Formula & System & Theory & Remark & Ru 3d5/2 binding energy (referenced to the Fermi level, calibrated to one measured line) [eV] & Binding energy offset of the ruthenium 3d5/2 photoemission peak from the substrate's own peak [eV] \\
\hline
O(2×2)/Ru(0001) surface with hcp-site O at 1/4 ML coverage & surface Ru atom (bonded to 9 Ru, and to C of the adsorbate; 1.2 Å below the adsorbate-free surface's top heavy atom; one of 2 alike) beside reacted InMe3 (split into CH3In (on Ru) and 2 × CH3 (on Ru)), adsorbed at a surface density of 0.99 × 10¹⁴ per cm² & RPBE ΔSCF on r2SCAN+rVV10 geometries & its lab check passed, but had no case like this; other products may be lower & 279.66 & -0.34 \\